Simulation summary

OH-terminated amorphous SiO$_{2}$ (4.1 OH nm⁻²), inhibitor layer of chlorotrimethylsilane (bound by SiMe3Cl + H* → SiC3H9* + HCl), lateral cell area: 1.45 nm² by HSE06-D3(BJ)//r²SCAN+rVV10 (remark: r2SCAN+rVV10 missed its lab check on layers' densities and losses; one patch of a glass that a learned potential made; the slab has a lower form; this layer may not form) → saturation packing density, limited by available sites or by a loss of over 0.5 eV in energy gain relative to the first molecule 2.8 molecules per nm²